Computed values

Sm-Ni-Ga compound SmNiGa₄ (space group #63) / r²SCAN / G 52 GPa / Young's modulus 132 GPa